When Be16Ge15BiAs32 (space group P-4) is calculated with r2SCANh, the calculated energy gap is 0.00 eV.

We ran r²SCAN on the (100) facet of Li$_{3}$Pt$_{2}$Y (space group C2/m) and found that its specific surface energy is 0.86 J/m^2.

When the (01$\bar{1}$5) facet of MnTa$_{2}$V$_{3}$ (space group R$\bar{3}$m) (spin-unpolarized) is calculated with r²SCAN, the specific surface energy is 3.41 J/m^2.

We ran r²SCAN on the (015) facet of Nb$_{2}$Pt$_{3}$ (space group Immm) and found that its vacuum work function is 4.70 eV.

When Hf2ZrGaN (space group Cmcm) is calculated with r2SCAN+rVV10, the bulk modulus B$_{0}$ is 169 GPa.

When Nb3WSe8 (space group P63/mmc) is calculated with r2SCAN+rVV10, the barrier height for layer gliding is 2.15 meV Å⁻² and the interlayer slip barrier (harder-to-shear interface if there are two) is 2.15 meV Å⁻².

We ran optB86b-vdW on GaPSe4 (space group P-42c) and found that its density is 4.19 g/cm^3 and its energy relative to competing phases is 18 meV/atom.

We ran r²SCAN on YAgSn (space group P-62m) and found that its cell volume per atom is 23.6 Å³ per atom.

We ran r²SCAN on neutral Vac$_{\mathrm{C}}$ in AsCV$_{2}$ (space group P6$_{3}$/mmc) (C-rich chemical potentials) and found that its ΔE$_{f}$ is 1.94 eV.

We ran r²SCAN on Ba$_{6}$HfO$_{8}$ (space group Fm$\bar{3}$m) and found that its STH level depth is 1.57 eV and its self-trapped hole (STH) binding energy is 0.533 eV.

When Cd3O2S (space group Cc) is calculated with r²SCAN, the bulk modulus B$_{0}$ is 88 GPa.

When O$_{8}$VW$_{2}$Y (space group P2/c) is calculated with r2SCAN+U, the bulk modulus B$_{0}$ is 177 GPa.

We ran r²SCAN on the (130) facet of AlN$_{2}$Zr$_{4}$ (space group Cmcm) (remark: on (130), next to Zr) and found that its ΔE‡_diss(H$_{2}$*, r²SCAN) is 0.03 eV and its r2SCAN transition-state energy for H$_{2}$ dissociation is -0.42 eV.

We ran r²SCAN on SnAu2Nd (space group P63/mmc) and found that its bulk modulus B$_{0}$ is 91 GPa.

When Ba$_{2}$Cd$_{2}$O$_{11}$P$_{2}$Se (space group P2$_{1}$/c) is calculated with r²SCAN, the cell volume per atom is 15.5 Å³ per atom.

When Ga$_{2}$O$_{6}$Sr$_{3}$ (space group R$\bar{3}$c) is calculated with r²SCAN, the modulus of elasticity in shear is 37 GPa and the modulus of elasticity in tension is 98 GPa.

When Hg$_{4}$MnSeTe$_{4}$ (space group I$\bar{4}$) is calculated with r2SCAN+rVV10, the maximum magnetic moment on an individual atom is 4.32 Bohr magnetons, the spontaneous magnetization is 0.00 T and the energy of the lowest non-ferromagnetic order relative to the ferromagnetic state is -15 meV per magnetic atom.

When BaAg2SnS4 (space group I222) (elements: Ag and Sn) is calculated with r²SCAN, the lowest E$_{f}$(Ag_Sn + Sn_Ag) is 2.23 eV.

We ran r2SCAN+rVV10 on S$_{3}$SrTe (space group Pna2$_{1}$) (remark: no self-trapped carrier was found) and found that its self-trapped hole (STH) binding energy is 0.00 eV.

We ran TDDFT on the F centre (PBE0, in an embedded cluster) on Al$_{6}$Mg$_{4}$O$_{12}$S (space group I$\bar{4}$3m) and found that its mean F-band absorption energy E$_{abs}$ from time-dependent DFT is 3.29 eV, its lowest F-center absorption energy (TDDFT) is 3.289 eV and its energy splitting ΔE of the F center's optical absorption band in TDDFT is 0.00 eV.

We ran r²SCAN on Fe$_{3}$Pd$_{5}$ (space group Cmmm) and found that its E$_{f}$ is -0.13 eV atom⁻¹.

We ran GGA-PBEsol on Ga$_{9}$Lu$_{3}$Pd$_{2}$ (space group Immm) and found that its density is 9.50 g/cm^3, its energy relative to competing phases is 8 meV/atom and its DOS at the Fermi level is 0.18 per eV per atom.

We ran HSE on garnet-type Al$_{2}$Ge$_{3}$Mg$_{3}$O$_{12}$ and found that its calculated energy gap is 5.53 eV.

We ran r²SCAN on the (111) facet of Ni$_{4}$ScZn (space group F$\bar{4}$3m) (spin-unpolarized) and found that its specific surface energy is 2.06 J/m^2.

When the (010) facet of AgCu$_{2}$La$_{2}$ (space group Cmmm) is calculated with r²SCAN, the vacuum work function is 3.49 eV.

We ran r2SCAN+rVV10 on Ba$_{3}$PbTe$_{4}$ (space group Pmmm) and found that its bulk modulus B$_{0}$ is 35 GPa.

We ran r2SCAN+rVV10 on Sc$_{5}$Si$_{2}$Te (space group I4/mcm) and found that its magnetization M is 0.39 μ_B/atom.

When the (100) surface of PbMg8Be7Te16 (space group I-4) is calculated with r²SCAN, the specific surface energy is 0.58 J/m^2.

We ran r²SCAN on the (011) facet of InMg$_{5}$Sc$_{2}$ (space group Amm2) and found that its specific surface energy is 0.91 J/m^2.

When Al$_{15}$CoGe$_{16}$O$_{48}$ (space group P312) is calculated with r²SCAN, the density is 4.27 g/cm^3, the energy relative to competing phases is 34 meV/atom and the E$_{coh}$ per atom is 5.61 eV atom⁻¹.

When the (10-1) surface of Cd2Si2SbAs3 (space group C2) is calculated with r2SCAN+rVV10, the specific surface energy is 0.79 J/m^2.

We ran r²SCAN on the (131) facet of Ga$_{3}$MgTb (space group Cmcm) and found that its specific surface energy is 1.00 J/m^2.